Computed values

compound; symmetry; system; method; remark; defect formation energy [eV]
triclinic La3Au3Zn8; P-1, No. 2; neutral Au self-interstitial (Au_i), 28-atom supercell, referenced to the pure elements; r2SCAN; -; 0.88
monoclinic Cu4Te2S; P21/m, No. 11; neutral N at an interstitial site (N_i), 28-atom supercell, referenced to the pure elements; HSE06; doubtful: it includes the strain energy of another functional's geometry; 2.39
monoclinic Cs2Al2P2S; C2/m, No. 12; neutral missing S atom (V_S), 35-atom supercell, referenced to the pure elements; SevenNet-0 (machine-learned potential); -; 2.71
MgZr2In; I4/mmm; neutral N interstitial, 32-atom cell, from the pure elements; r2SCAN-L; doubtful: it includes the strain energy of another functional's geometry; -2.54
HfZr3N4; P-6m2; neutral Hf-on-Zr antisite (site 2 of 2), 32-atom cell, from the pure elements; PET-OMat-S (machine-learned potential); -; -0.02
orthorhombic RbPdCuF5; Imma, No. 74; neutral Pd antisite on the Cu site (Pd_Cu), 32-atom supercell, referenced to the pure elements; LDA; doubtful: it includes the strain energy of another functional's geometry; 1.43
tetragonal W2Mo5; I4/mmm, No. 139; neutral missing Mo atom (V_Mo) (next to 8 W), Mo-rich environment, 35 atoms per supercell; PET-MAD-S 1.6 (machine-learned potential); -; 3.44
Mn2PtNi9; Cmmm; neutral Ni vacancy (site 3 of 4), 24-atom cell, from the pure elements; HSE06; doubtful: it includes the strain energy of another functional's geometry; 1.61
Ba2Ca2PBiO; I4mm; neutral Ca interstitial, 35-atom cell, from the pure elements; r2SCAN+D3(BJ)-ATM; doubtful: it includes the strain energy of another functional's geometry; 2.31
monoclinic Ta4WC2N3; Cm, No. 8; neutral missing N atom (V_N) (site 2 of 3), 30-atom supercell, referenced to the pure elements; PET-OMAD-S (machine-learned potential); -; 3.81
trigonal GaB2P3; P3m1, No. 156; neutral missing B atom (V_B) (site 2 of 4), 48-atom supercell, referenced to the pure elements; r2SCAN; -; 3.51
trigonal La3RhAl3Ge2; P31m, No. 157; neutral Ge antisite on the Al site (Ge_Al), 27-atom supercell, referenced to the pure elements; PBEsol; -; 0.12